{"compound": "Ca-Sc-Sn compound Ca₃Sc₂Sn₃", "space_group": "P6₃/mcm, #193", "system": "(10-12) surface plane", "method": "r²SCAN", "work function φ [eV]": 3.4}